First-principles data

When PdPt₄W [Pmmm, no. 47] is calculated with r2SCAN, the mean imaginary part of the interband dielectric function from 800 to 2500 nm is 63.
When Na₈O₆Pb [R-3, no. 148] is calculated with r2SCAN, the nearest-neighbour bond length d(Na–O) is 2.24 angstrom and the nearest-neighbour bond length d(Pb–O) is 2.27 angstrom.
When C₃H₃F₃NNaO₃S [Pnma, no. 62] is calculated with HSE06, the calculated band gap E_g is 7.76 eV.
When S₆Tl₂Zr₃ [C2/m, no. 12] is calculated with r2SCAN, the formation energy is -1.49 eV/atom.
We ran r²SCAN+U+rVV10 on CdVI4 [C2/m] and found that its b-axis hole effective mass is 0.89 m₀, its valence-band hole effective mass at an angle of 28° to the reciprocal axis a* is 5.9 m₀ and its hole mass 15° off [10−1] is 43 m₀.
We ran r2SCAN on Ag₃S₃Y [R-3, no. 148] and found that its principal EFG component V_zz at the Ag site is -6.99 ×10²¹ V/m², its EFG asymmetry parameter η at the Ag site is 0.63, its principal EFG component V_zz at the Y site is 0.132 ×10²¹ V/m², its EFG asymmetry parameter η at the Y site is 0.00, its principal EFG component V_zz at the S site is 6.03 ×10²¹ V/m² and its EFG asymmetry parameter η at the S site is 0.26.
When HfNiPdZn [I-4m2, no. 119] is calculated with r2SCAN, the nearest-neighbour bond length d(Hf–Ni) is 2.72 angstrom, the nearest-neighbour bond length d(Hf–Pd) is 2.72 angstrom and the nearest-neighbour bond length d(Ni–Zn) is 2.72 angstrom.
We ran r²SCAN+rVV10 on NiS₈Ta₄ [P-3m1, no. 164] and found that its total DOS at the Fermi energy calculated with SOC is 0.19 per eV per atom and its binding energy per atom relative to free atoms (SOC included) is 5.80 eV/atom.
When SrIrPdIn2 [P4/nmm] is calculated with r2SCAN, the unscreened Drude plasma energy is 4.38 eV, the lowest bare plasma energy over all polarisations is 3.64 eV, the energy of the lowest plasmon mode is 11.17 eV, the plasmonic quality factor −ε_1/ε_2 at 633 nm is 0.55, the fraction of incident sunlight absorbed by an opaque specimen is 35 % and the luminous transmittance T_lum for a 10 nm thin film is 33 %.
We ran r2SCAN on Nb₃Ta₄W [Pmna, no. 53] and found that its mean imaginary part of the interband dielectric function from 800 to 2500 nm is 13.
We ran r2SCAN on Ba2MgSi2O7 [P-421m] and found that its principal EFG component V_zz at the Ba site is 7.31 ×10²¹ V/m², its EFG asymmetry parameter η at the Ba site is 0.82, its magnitude of the Ba quadrupole coupling constant is 41.7 MHz, its highest Ba NQR frequency is 23.1 MHz, its principal EFG component V_zz at the Mg site is 2.10 ×10²¹ V/m² and its EFG asymmetry parameter η at the Mg site is 0.00.
When SSe₃Ti₂ [Pm, no. 6] is calculated with r²SCAN+rVV10, the formation energy is -1.36 eV/atom.
When Tl2InGaBr4 [P2/m] is calculated with r²SCAN with spin–orbit coupling, the VB spin splitting is 0.00 meV, the valence-band spin-splitting coefficient α is 0.00 eV Å, the conduction-band spin splitting Δ_c is 0.00 meV and the conduction-band spin-splitting coefficient α is 0.00 eV Å.
When Li₄O₆RhSi [C2, no. 5] is calculated with HSE06, the calculated E_g (direct) is 1.48 eV.
We ran r2SCAN on Au₄GeSr₅ [P4/mmm, no. 123] and found that its real dielectric function ε_1(633 nm) is -4.8 and its dielectric loss factor ε″ at 633 nm wavelength is 5.0.
We ran r²SCAN+U on La3PuO8 [Cmcm] and found that its magnitude of m_s(Pu) with SOC is 1.11 μB.
When O₆PbTi₂ [C2/m, no. 12] is calculated with GW (G0W0@r²SCAN), the calculated band gap E_g is 2.24 eV.
When Zr2FeZn [P4/mmm] is calculated with r2SCAN, the optical absorption per unit volume of a small spherical particle in water between 400 and 700 nm is 13 μm²/μm³ and the optical absorption per unit volume of a small spherical particle in water between 700 and 1350 nm is 5.7 μm²/μm³.
When NiTe₂Ti₆ [P-62m, no. 189] is calculated with r2SCAN, the ε_2 at 0.5 eV excluding the intraband (Drude) term is 40, the ε_2 at 0.75 eV excluding the intraband (Drude) term is 62, the ε_2 at 1 eV excluding the intraband (Drude) term is 41, the ε_2 at 1.25 eV excluding the intraband (Drude) term is 35, the ε_2 at 1.5 eV excluding the intraband (Drude) term is 25 and the ε_2 at 2 eV excluding the intraband (Drude) term is 20.
When BaInMg₂Rh [P4/mmm, no. 123] is calculated with r2SCAN, the mean imaginary part of the interband dielectric function from 800 to 2500 nm is 9.1.
We ran r2SCAN on GaGePt₂Sr [P4/nmm, no. 129] and found that its ρλ product along the least favorable axis is 21.7 ×10⁻¹⁶ Ω m².
We ran r2SCAN on InPd₂RhSc₄ [R-3m, no. 166] and found that its 3d-projected electron count per Sc site in the occupied bands is 1.7, its barycentre of the filled part of the Sc 3d band referenced to the Fermi energy is -2.23 eV, its 4d-projected electron count per Rh site in the occupied bands is 8.4, its barycentre of the filled part of the Rh 4d band referenced to the Fermi energy is -2.77 eV, its 4d-projected electron count per Pd site in the occupied bands is 9.3 and its barycentre of the filled part of the Pd 4d band referenced to the Fermi energy is -3.47 eV.
When TlMnNpCl6 [P-31c] is calculated with r²SCAN+U+rVV10, the E above hull is 82 meV atom⁻¹, the crystallographic density D_x is 4.31 g/cm³ and the energy of formation including the spin-orbit interaction is -1.781 eV/atom.
We ran r2SCAN on Ba₄Ge₅Si₂ [P2/m, no. 10] and found that its optical absorption per unit volume of a small spherical particle in water between 400 and 700 nm is 15 μm²/μm³ and its optical absorption per unit volume of a small spherical particle in water between 700 and 1350 nm is 7.6 μm²/μm³.